DFT results

According to SevenNet-l3i5 (machine-learned potential), Mg₃CdZn₂O₆ [P3m1, trigonal] ((0001) in-plane biaxial strain of +2%) has a strain-induced change in total energy of 5.054 meV atom⁻¹ and a ⟨σ_∥⟩ (tension positive) of 2.986 GPa. According to SCAN, tetragonal K₂SnCl₆ (remark: doubtful: it includes the strain energy of another functional's geometry) has a ΔH_f of -1.71 eV per atom. In experiments on K2SnCl6 (Fm-3m), the formation enthalpy is -1518 kJ/mol, or -1.748 eV/atom (single crystal, 298 K). At the DFT-PBE level, PbZrO₃ [P4mm, tetragonal] shows a calculated minimum direct band gap of 2.611 eV. At the PBE+D3(BJ) level, WSn₂NbS₈ [P3m1, trigonal] (remark: doubtful) shows a mean density of states in a window of roughly ±0.4 eV centred on E_F of 0.251 states/eV per atom. At the DFT-PBE level, Sc2PtNi2Si2 [Pbam] shows an atomic volume of 14.8 Å^3/atom. At the DFT-PBEsol level, NbW₂CN₂ [P3m1, trigonal] (pressurized to 4 GPa) shows a mean density of states in a window of roughly ±0.4 eV centred on E_F of 0.513 states/eV per atom. At the DFT-PBEsol level, CoPtPdNi [Pm, monoclinic] ((001) in-plane biaxial strain of +1%) shows a calculated band gap of 0.00 eV. According to DFT-PBE, TlCl [Pm-3m] has an effective mass of electrons of 0.25 m₀. In the lab, TlCl (Pm-3m) shows an electron mass of 0.56 m_e (polaron mass, low temperature, cyclotron resonance). At the MACE-MPA-0 (machine-learned potential) level, InGaN2 [P3m1] shows a G_VRH of 62.05 GPa, a Young's modulus E in the Hill approximation of 158.2 GPa, an elastic modulus C11 of 191.8 GPa, an elastic modulus C12 of 70.99 GPa, an elastic modulus C13 of 65.03 GPa and an elastic modulus C33 of 278.9 GPa. According to DFT-PBEsol, Hf₃MoN₄ [Cmmm, orthorhombic] has a ΔH_f of -1.51 eV per atom. At the SevenNet-0 (machine-learned potential) level, Ge₃C [C2/m, monoclinic] (+2% (010) biaxial strain, out-of-plane dimension fixed) shows a strain-induced change in total energy of 4.506 meV atom⁻¹ and a ⟨σ_∥⟩ (tension positive) of 1.951 GPa. According to CHGNet 0.3.0 (machine-learned potential), B2 HfPt has an elastic modulus C11 of 187.8 GPa, an elastic modulus C12 of 191.7 GPa and an elastic modulus C44 of 15.99 GPa.